According to PBE, orthorhombic MoTaW$_2$ (Cmm2, No. 35) has a volume of 17 Å³/atom.